{"compound": "Sc3RuAg2", "space_group": "#123", "method": "DFT-PBEsol", "density of states within about 0.2 eV of the Fermi energy [states/eV per atom]": 0.680, "VRH shear modulus G [GPa]": 41.31, "Young's modulus (Voigt–Reuss–Hill average) [GPa]": 109.9, "C11 [GPa]": 162.2, "C12 [GPa]": 85.47, "C13 [GPa]": 85.25}
{"compound": "MgHg3O4", "space_group": "Cmmm", "method": "DFT-r2SCAN", "density of states within about 0.2 eV of the Fermi energy [states/eV per atom]": 0.109}
{"compound": "CaAl4", "space_group": "#139", "method": "DFT-r2SCAN", "density of states within about 0.2 eV of the Fermi energy [states/eV per atom]": 0.269, "direction-averaged ωp [eV]": 4.667, "in-plane Drude plasma frequency [eV]": 5.303, "c-axis unscreened plasma energy [eV]": 3.014, "(ρλ)_avg over directions [10⁻¹⁶ Ω m²]": 19.25, "ρλ figure of merit for basal-plane transport [10⁻¹⁶ Ω m²]": 15.47}
{"compound": "rhombohedral BaBiO3", "system": "-1.6% uniaxial strain along [0001]", "method": "rMS-RPBEl", "density of states within about 0.2 eV of the Fermi energy [states/eV per atom]": 0.076, "energy difference ΔE with respect to the unstrained lattice [meV atom⁻¹]": 1.830, "stress along the uniaxial loading direction (positive for tension) [GPa]": -1.959}
{"compound": "NbCu", "space_group": "Cmcm", "method": "HISS+SOC", "density of states within about 0.2 eV of the Fermi energy [states/eV per atom]": 0.549}
{"compound": "MgScPdIn", "space_group": "F-43m", "method": "DFT-r2SCAN", "density of states within about 0.2 eV of the Fermi energy [states/eV per atom]": 0.490, "average Fermi velocity [10⁵ m/s]": 6.217, "direction-averaged ωp [eV]": 5.408, "(ρλ)_avg over directions [10⁻¹⁶ Ω m²]": 11.38}
{"compound": "Sn2Si2Ge", "space_group": "#160", "system": "-2.4% uniaxial strain along [0001]", "method": "PBEsol+SOC", "density of states within about 0.2 eV of the Fermi energy [states/eV per atom]": 0.053}
{"compound": "Sn3Ge2Si3", "space_group": "#156", "method": "DFT-r2SCAN", "density of states within about 0.2 eV of the Fermi energy [states/eV per atom]": 0.146}
{"compound": "Ba2Sb", "space_group": "#225", "method": "DFT-r2SCAN", "density of states within about 0.2 eV of the Fermi energy [states/eV per atom]": 0.679, "average Fermi velocity [10⁵ m/s]": 3.835, "direction-averaged ωp [eV]": 2.486, "(ρλ)_avg over directions [10⁻¹⁶ Ω m²]": 35.30}
{"compound": "NbSnSSe3", "space_group": "P3m1", "method": "rVV10", "density of states within about 0.2 eV of the Fermi energy [states/eV per atom]": 0.675}
{"compound": "Pd5Mg", "space_group": "P-62m", "method": "DFT-HSE06", "remark": "doubtful", "density of states within about 0.2 eV of the Fermi energy [states/eV per atom]": 0.765}
{"compound": "SnPbGe2Te6", "space_group": "#149", "system": "+0.5% biaxial strain in the (0001) plane", "method": "r²SCAN+SOC", "density of states within about 0.2 eV of the Fermi energy [states/eV per atom]": 0.302}
{"compound": "Ta5Zn", "space_group": "P-62m", "method": "DFT-PBEsol", "density of states within about 0.2 eV of the Fermi energy [states/eV per atom]": 1.325, "direction-averaged ωp [eV]": 4.057, "in-plane Drude plasma frequency [eV]": 4.170, "c-axis unscreened plasma energy [eV]": 3.821, "(ρλ)_avg over directions [10⁻¹⁶ Ω m²]": 8.452, "ρλ figure of merit for basal-plane transport [10⁻¹⁶ Ω m²]": 8.433}
{"compound": "CaLi2", "space_group": "#227", "method": "HSE12s", "density of states within about 0.2 eV of the Fermi energy [states/eV per atom]": 0.675}
{"compound": "VWAuPt", "space_group": "#47", "system": "on the lattice of VWRhPt", "method": "revTPSS", "density of states within about 0.2 eV of the Fermi energy [states/eV per atom]": 0.942, "average Fermi velocity [10⁵ m/s]": 3.355}
{"compound": "ZrNb2Si2", "space_group": "#127", "method": "vdW-DF-cx", "density of states within about 0.2 eV of the Fermi energy [states/eV per atom]": 0.273}
{"compound": "Ba6PtAg", "space_group": "#38", "method": "DFT-HSE06", "density of states within about 0.2 eV of the Fermi energy [states/eV per atom]": 0.861}
{"compound": "Hf2NbSe2Te4", "space_group": "#156", "system": "+1.5% uniaxial strain along [11-20], other dimensions held", "method": "DFT (LDA)", "density of states within about 0.2 eV of the Fermi energy [states/eV per atom]": 0.403, "energy difference ΔE with respect to the unstrained lattice [meV atom⁻¹]": 1.956, "stress along the uniaxial loading direction (positive for tension) [GPa]": 1.581}
{"compound": "LaB2C2", "space_group": "#140", "method": "DFT-r2SCAN", "density of states within about 0.2 eV of the Fermi energy [states/eV per atom]": 0.154}
{"compound": "Ta4Nb", "space_group": "#166", "method": "OFR2", "density of states within about 0.2 eV of the Fermi energy [states/eV per atom]": 1.322}
{"compound": "MoNi4", "space_group": "#87", "system": "-1.5% biaxial strain in the (001) plane", "method": "DFT-r2SCAN", "density of states within about 0.2 eV of the Fermi energy [states/eV per atom]": 1.014, "energy difference ΔE with respect to the unstrained lattice [meV atom⁻¹]": 4.743, "⟨σ∥⟩ (tension positive) [GPa]": -4.415}
{"compound": "Hg7Sn", "space_group": "Fm-3m", "method": "r²SCAN+SOC", "density of states within about 0.2 eV of the Fermi energy [states/eV per atom]": 0.322}
{"compound": "Pd2AgSn", "space_group": "#123", "method": "SCAN", "density of states within about 0.2 eV of the Fermi energy [states/eV per atom]": 0.431}
{"compound": "InAl3N3As", "space_group": "#160", "system": "+1.5% biaxial strain in the (0001) plane, other dimensions held", "method": "SCAN", "density of states within about 0.2 eV of the Fermi energy [states/eV per atom]": 0.097}